First-principles data

## 10H-ZnS [P63mc], start: r²SCAN
G₀W₀@r2SCAN results
minimum direct band gap Eg (G0W0 on r2SCAN): 3.68 eV
energy of the minimum direct gap above Eg in r²SCAN-based G₀W₀: 0.00 eV
experiment: ZnS (β, F-43m): band gap 3.54 eV (300 K)

## (11-20)-oriented Hf2Ni3Si surface [P63/mmc], treated as non-magnetic
r²SCAN results
electron work function: 4.5 eV

## ThNiCu [Pmma]
r²SCAN results
net magnetic moment μ: 0.0 Bohr magnetons per atom

## (10-10)-oriented Nb4AlSnC2 surface [P-6m2], slab: large
RPBE results
energy of oxygen adsorption with the revised Perdew–Burke–Ernzerhof (RPBE) functional: -1.874 eV

## Zr3NiGe3 [C2/m], (001) surface
RPA, on RPBE's structures results
CO adsorption energy E_ads calculated within the random-phase approximation (RPA): -1.14 eV

## Bi2O2Te [I4/mmm]
QSGW results
smallest direct gap from quasiparticle self-consistent GW: 1.78 eV

## (3 3 1)-oriented TiWTc2 surface [Fm-3m]
r²SCAN results
E_surf: 3.4 J/m^2

## (0 1 0)-oriented Dy3Ni3Cu surface [Cmcm], slab: large
RPBE results
energy of sulfur adsorption with the revised Perdew–Burke–Ernzerhof (RPBE) functional: -2.67 eV

## Sc2Ir12Si7 [P-6]
r²SCAN results
V/N: 15 A^3/atom

## Y3SCl3 [R-3]
r2SCAN+rVV10 results
calculated density: 3.83 g/cm³
energy relative to competing phases: 50 meV/atom
E_coh: 5.07 eV atom⁻¹
total DOS at the Fermi energy: 0.37 per eV per atom

## (0001)-oriented Rb2Tl2V2O7 surface [P-3m1]
r2SCAN+U results
H adsorption energy at an anion site: 0.51 eV

## CaBe2N2 [I4/mcm], neutral beryllium-site vacancy
r²SCAN results
vacancy-induced Δμ_tot: 2 Bohr magnetons

## Mg31NbC48 [Cm]
r2SCANh results
calculated density: 2.73 g/cm³
energy relative to competing phases: 152 meV/atom

## Y5CS4 [I4/m]
GGA-PBEsol results
net magnetic moment μ: 0.0 Bohr magnetons per atom

## Nb15IrC8 [Cm], dilute Ir solute
r²SCAN results
enthalpy of solution of the dopant: 0.96 eV
dopant ΔH_sol at saturation: 2.16 eV
volume change per dopant atom: -4.7 Å^3
Eb (solute–vacancy): 1.21 eV

## Nb2Ni3Ga [P63/mmc]
r²SCAN results
V/N: 13 A^3/atom